Computed values

B3 beryllium monosulfide ((110) biaxial strain, ε = -1%) was studied in r2SCAN+D3(BJ)-ATM, where its total energy per atom referenced to zero strain equals 2.088 meV per atom and its average in-plane normal stress (+ tensile, − compressive) equals -2.375 GPa. Within GGA-PBEsol, Sr2ScNbO6 [C2/m] (+2.4% shear strain between [001] and [010]) is found to have a total energy per atom referenced to zero strain of 0.900 meV per atom and a σ_shear of 1.054 GPa. CuAl2-type Ta2Ni [I4/mcm] (+2% biaxial strain in the (100) plane) was studied in SevenNet-l3i5 (machine-learned potential), where its total energy per atom referenced to zero strain equals 7.050 meV per atom and its average in-plane normal stress (+ tensile, − compressive) equals 3.491 GPa. Within r²SCAN, tetragonal silver indium ditelluride (AgInTe2) [I-42m] ((110) biaxial strain, ε = +0.5%) is found to have a total energy per atom referenced to zero strain of 0.256 meV per atom and an average in-plane normal stress (+ tensile, − compressive) of 0.232 GPa.